Compound & System & Theory & Remark & (-1/-3) defect level above the top of the valence band [eV] \\
\hline
sapphire (alumina) & (Ca_{Al}–Ga_{Al}) defect complex & DFT-r2SCAN & some electrons of Ca_Al–Ga_Al(-3) may be the host's own & 7.02 \\